RPBE//r2SCAN+rVV10 run on hydroxylated (-111)-oriented monoclinic ZrO₂ with 4.5 bridging OH nm⁻², plus 6.0 adsorbed HCl nm⁻², A = 1.33 nm² per surface cell (remark: a rebuilt layer, which a real surface needn't reach) finished: change in vacuum level on surface modification, aligned to the potential in the slab interior = 1.65 eV
LAK on r2SCAN geometries run on amorphous multicomponent oxide with In, Ga and Zn cations in a mole ratio of 1:3:2, O atom (bonded to 2 In and 2 Ga at 1.84 to 2.61 Å), pristine, quenched model 1 (remark: such values missed their lab check; a learned potential made the glass) finished: C_Q(¹⁷O) = 5.21 MHz
transition-state theory on optB88-vdW//r2SCAN+rVV10 run on bare (111) face of copper, reaction Ru(tmm)(CO)3 → Ru(tmm)(CO)2* + CO* (Ru(tmm)(CO)3 = tricarbonyl(trimethylenemethane)ruthenium) at a full inhibitor layer of diethyl sulfide (bound by Et2S → C4H9S* + ½ H2; 2.7 per nm²), lateral cell area 1.48 nm², under 10 Pa of gas (remark: not checked against measurements; the inhibitors move aside, over an unknown barrier; the top may be a constrained point on the way into the layer; with estimated vibrations) finished: lg(k/s⁻¹) for the reaction starting from the adsorbed state, 250 °C = -1.9
a collision-limit estimate on ωB97M-V//PBE0-D3(BJ) run on gas-phase reaction ZnMe2(NHMe2) → ZnMe2 + HNMe2 (remark: not checked against measurements; at the collision or kT/h limit) finished: log₁₀ of the upper-bound high-pressure-limit rate coefficient in s⁻¹ at 300 °C = 13.1
optB88-vdW//rev-vdW-DF2 run on decomposition of adsorbed SiCl₂N(CH₃)₂ to adsorbed SiClN(CH₃)₂ and adsorbed Cl on the silicon-terminated (10-11) face of hexagonal MoSi₂ (remark: the same calculation in rev-vdW-DF2 missed its lab check) finished: energy barrier for the surface reaction from the adsorbed initial state = 0.35 eV
HSE06 ΔSCF on r2SCAN+rVV10 geometries run on a-InGaZnO₄ with OH coverage of 6.9 nm⁻², surface Ga atom (bonded to 4 O, and to Cl of the adsorbate; 1.0 Å below the adsorbate-free surface's top heavy atom) beside the adsorbed product of the step O-H* + HfCl4 → O-HfCl3* + HCl, at a coverage of 0.86/nm² (remark: its lab check passed, but had no case like this; one small patch, and a learned potential made the glass; the surface is metastable, as it has a lower form; the product may have lower forms) finished: Ga 2p3/2 BE shift from the substrate signal = 0.91 eV
ωB97M-V//ωB97X-D3(BJ) run on gas-phase DEA reaction SiBr₂I₂ + e⁻ → SiBrI₂ + Br⁻ (remark: not checked against measurements) finished: thermochemical threshold Eth(0 K) = 0.40 eV
r2SCAN ΔSCF on r2SCAN+rVV10 geometries run on bare Mo(110), C atom (bonded to 3 C and Ru; C-C 1.43 to 1.50 Å, C-Ru 2.16 Å) of intact adsorbed (2,4-dimethylpentadienyl)(ethylcyclopentadienyl)ruthenium, coverage 0.89 per nm² (remark: not checked against measurements; partly dissociated, with a bond stretched by over 18%) finished: core-level C 1s binding-energy shift (relative to C bonded to 3 C and Ru in gaseous Ru(EtCp)(dmpd), 1.42, 1.43, 1.50 and 2.23 Å from its heavy neighbours, after adding the adsorbate-free surface's work function) = -0.99 eV, initial-state part of the C 1s shift (relative to C bonded to 3 C and Ru in gaseous Ru(EtCp)(dmpd), 1.42, 1.43, 1.50 and 2.23 Å from its heavy neighbours, after adding the adsorbate-free surface's work function) = 1.11 eV, final-state (screening) part of the C 1s shift (relative to C bonded to 3 C and Ru in gaseous Ru(EtCp)(dmpd), 1.42, 1.43, 1.50 and 2.23 Å from its heavy neighbours, after adding the adsorbate-free surface's work function) = -2.10 eV
r2SCAN+rVV10 run on cation-deficient wurtzite GaN with 6.25% of cation sites vacant to compensate Ti on 18.8% of cation sites, zero pressure, one Ga₃₆Ti₉N₄₈ SQS, single-domain state (remark: not checked against measurements) finished: e33 = 1.08 C m⁻², e31 = -0.32 C m⁻², e15 = -0.17 C m⁻², thin-film piezoelectric stress constant e31,f (clamped) = -0.68 C m⁻²
DFT (r2SCAN) run on amorphous In-Ga-Zn oxide (In:Ga:Zn = 5:1:3), Zn atom (bonded to 4 O; to 5 O without the defect; 3.99 Å from the defect) at an O vacancy (charge 0; the missing O was bonded to 2 In, 1 Ga and 1 Zn; nearest metals Ga at 1.7 Å, Zn at 1.7 Å, In at 2.5 Å, In at 3.0 Å and Ga at 3.5 Å) (remark: such values missed their lab check; a learned potential made the glass) finished: ⁶⁷Zn quadrupolar coupling constant C_Q = 18.8 MHz, quadrupolar asymmetry parameter ηQ = 0.25
transition-state theory on r2SCAN+rVV10 run on clean Ge(001)-(2×1) surface, reaction SiHCl3(g) → SiCl3* + H* (dissociative adsorption) at neighbouring atoms of two dimers in one row (bare Ge and bare Ge), lateral cell area of 2.56 nm² (remark: this method missed its lab check on barriers) finished: log10 of the number of barrier crossings per second per free site from the gas at 1 Torr, 300 °C = 0.8, log10 of the number of barrier crossings per second per free site from the gas at 1 Torr, 400 °C = 0.8, log10 of the number of barrier crossings per second per free site from the gas at 1 Torr, 500 °C = 0.9, log10 k (s⁻¹) for barrier crossing from the adsorbed state, 300 °C = 8.6, log10 k (s⁻¹) for barrier crossing from the adsorbed state, 400 °C = 9.0, log10 k (s⁻¹) for barrier crossing from the adsorbed state, 500 °C = 9.4
hybrid DFT (HSE06) run on diamond cubic Si (Fd-3m), point defect Irᵢ, charge 0, spin 1/2, about Cs symmetry, nucleus: Si with 4 Si at 2.33 to 2.53 Å and 1 Ir at 2.38 Å, 4.69 Å from the atom with the most spin (remark: the isotropic part lacks core polarization) finished: eigenvalue of A(²⁹Si) closest to zero = 2.01 MHz, ²⁹Si hyperfine parameter A2 (principal values ordered by magnitude) = 3.10 MHz, ²⁹Si principal hyperfine coupling constant of largest magnitude = -47.2 MHz